Calculated properties

We ran HSE06 on O substituted for the threefold-coordinated N of a dangling bond backed by three Ga, near the interface of Si3N4 with the polar faces of GaN (1.1 Å into the GaN from interface 2, the N face, (000-1), of GaN against Si3N4) (remark: one site in one model; not checked against measurements) and found that its passivation reaction energy (negative if exothermic) exchanging atoms with O2 molecules and N2 molecules (Fermi level at mid-gap of GaN) is -4.29 eV.